Simulation summary

| formula | space group | case | method | result |
|---|---|---|---|---|
| PtBe | Cmcm, no. 63 | (1 1 1) slab | PBE | surface energy 1.62 J/m2 |
| KNa2BN2 | I4/mmm, no. 139 | - | r2SCAN+rVV10 | formation energy -0.68 eV/atom |